When TaPb2LaO6 (R3) (R3 site ordering, fraction of unlike pairs = 64%) is calculated with PBEsol, the energy relative to the R-3 ordering with 73% unlike pairs is 28.09 meV atom⁻¹.